Computed values

compound, case, functional, remark, EB(Ru 3d5/2) − EB(substrate Ru 3d5/2) [eV]
clean RuAl(110), "surface Ru atom (bonded to 6 Al and 4 Ru, and to N of the adsorbate; 0.2 Å above the adsorbate-free surface's top heavy atom; one of 2 alike) beside intact adsorbed NH2, coverage 1.00 per nm²", PBEsol ΔSCF on r2SCAN+rVV10 geometries, "its lab check passed, but had no case like this", 0.35